Simulation summary

Co2 Se12 Sn1 Ta4 in C2/m was studied in r2SCAN+rVV10, where its monolayer thickness excluding van der Waals radii equals 5.35 Å, its stacking period per layer in the parent crystal equals 6.58 Å and its closest atomic contact between neighboring layers equals 3.43 Å.
A nitrogen atom occupying an oxygen lattice site (N_O) in La6 O12 W1 in R-3 (crystallographic site 18f, atomic coordinates (0.04, 0.86, 0.89)) was studied in HSE06, where its ε(3+/2+) − Ev equals 0.80 eV and its Ec − ε(3+/2+) equals 3.77 eV.